CCSD(T)//ωB97X-D3(BJ) run on dissociative ionization of gas-phase TaH₃ by electron impact to give TaH₂⁺ + H + 2e⁻ (remark: not checked against measurements) finished: thermochemical threshold energy at 0 K = 10.55 eV
r²SCAN+rVV10 run on Ru_5 on single-layer WSe₂, most stable flat-lying geometry finished: shortest Ru-Ru distance within the cluster = 2.25 Å, shortest distance to a surface Se atom = 2.36 Å, net Bader charge on the cluster = 0.38 e, net Hirshfeld spin moment on the cluster = 0.1 μB, adhesion energy against the free cluster frozen in this shape (positive if bound) = 3.38 eV
r2SCAN meta-GGA run on amorphous In-Ga-Zn oxide (In:Ga:Zn = 4:1:1), O atom (bonded to 2 In and 1 Ga; 3.20 Å from the defect) at an O vacancy holding one H (charge -1; as H on metal; the missing O was bonded to 2 In and 1 Ga; nearest metals In at 1.7 Å, In at 1.8 Å, In at 2.1 Å, In at 3.0 Å and In at 3.6 Å) (remark: such values missed their lab check; a learned potential made the glass; it may ionize in a larger cell; metals trap two of the electrons, and in HSE06 such forms are almost never as stable as charge +1) finished: quadrupole coupling C_Q of ¹⁷O = 4.63 MHz, field-gradient asymmetry η = 0.73
ωB97M-V/SMD//B3LYP-D4 run on aqueous etch step in which H2O, aided by ethylenediamine (en), breaks the Si-O bond of the SiO₂ model cluster Si(OSiH₃)₂(OH)-OSiH₃, plus 3 explicit H2O, etchant conc. 1 M, proceeding associatively (remark: this method missed its lab check) finished: electronic energy of the product complex relative to the separated reactants = -63.8 kJ/mol
LAK on r²SCAN geometries run on amorphous InGaZnO₄ generated with a cooling rate of 3 K/ps, O atom (bonded to 2 In and 1 Zn at 1.94 to 2.08 Å), pristine structure from quench run 2 (remark: such values missed their lab check; a learned potential made the glass) finished: quadrupole coupling C_Q of ¹⁷O = 4.69 MHz
CCSD(T)//PBE0-D3(BJ) run on gas-phase reaction SnH3(SiMe3) → SnH3 + SiMe3 finished: bond dissociation enthalpy at 298 K = 288.3 kJ/mol
rev-vdW-DF2 run on Sn at the S site of monolayer SnS in its puckered, phosphorene-type phase (free-standing) (remark: not checked against measurements) finished: formation energy when neutral (from α-Sn and α-S) = 2.58 eV, formation energy when neutral (Sn-rich) = 1.74 eV, formation energy when neutral (S-rich) = 3.41 eV
r²SCAN+rVV10 run on dimethylaluminium chloride adsorbed on adsorbate-free NiO(100), molecular adsorption, coverage 0.73 nm⁻² (remark: no Hubbard U) finished: shortest bond from adsorbate Al to surface Ni = 2.62 Å, shortest bond from adsorbate Cl to surface Ni = 2.45 Å, shortest bond from adsorbate C to surface Ni = 2.35 Å, shortest bond from adsorbate Al to surface O = 1.82 Å, largest change in Al-Cl bond length on adsorption = 0.102 Å, largest change in Al-C bond length on adsorption = 0.064 Å
LAK on r²SCAN geometries run on amorphous In-Ga-Zn-O (In:Ga:Zn = 10:1:1), Zn atom (bonded to 4 O; to 5 O without the defect; 2.09 Å from the defect) at an O vacancy (charge +2; the missing O was bonded to 3 In and 1 Zn; nearest metals Zn at 2.1 Å, In at 2.2 Å, In at 2.3 Å, In at 2.3 Å and Ga at 3.4 Å) (remark: such values missed their lab check; a learned potential made the glass) finished: quadrupole coupling C_Q of ⁶⁷Zn = 18.0 MHz
r²SCAN+rVV10 run on Ti(OMe)4 adsorbed on Si0.5Ge0.5(100)-(2×1), with one H on each dimer atom, molecular adsorption, coverage 0.82 nm⁻² (remark: not checked against measurements; one random arrangement of the alloy; counts from the monomer, though the vapour can be largely dimers) finished: adsorption energy (negative if bound) = -0.58 eV
harmonic transition-state theory on optB88-vdW//rev-vdW-DF2 run on the reaction CH3* → CH2* + H* on Al-terminated θ-CuAl2(001) (remark: the same calculation in rev-vdW-DF2 missed its lab check on barriers) finished: log10 of the forward rate constant in s⁻¹ (200 °C) = -2.7, log10 of the forward rate constant in s⁻¹ (300 °C) = -0.1, log10 of the forward rate constant in s⁻¹ (400 °C) = 1.7, log10 of the backward rate constant in s⁻¹ (300 °C, per site at unit coverages) = -0.5
r²SCAN ΔSCF run on rhombohedral LaAlO3 (R-3c), vacancy of Al next to a vacancy of O, charge -1, atom: Al with 5 O at 1.77 to 1.87 Å, 2.1 Å from the defect (remark: such values missed their lab check, which had only other elements) finished: core-level Al 2p binding-energy shift (relative to the perfect crystal) = 0.11 eV, initial-state part of the Al 2p shift (relative to the perfect crystal) = 0.15 eV, final-state (screening) part of the Al 2p shift (relative to the perfect crystal) = -0.04 eV